Calculated properties

Compound, Method, Remark, "log10(k′/s⁻¹), with k′ the pseudo-first-order rate constant at 100 Pa co-reactant and 200 °C", "log10(k′/s⁻¹), with k′ the pseudo-first-order rate constant at 100 Pa co-reactant and 300 °C", "log10(k′/s⁻¹), with k′ the pseudo-first-order rate constant at 100 Pa co-reactant and 400 °C"
gas-phase reaction Ta(NMe2)5 + H2S → Ta(NMe2)4(SH) + HNMe2, transition-state theory on ωB97M(2)//PBE0-D3(BJ), not checked against measurements; the barrier from the reactants' complex may be much higher, -0.1, 0.2, 0.5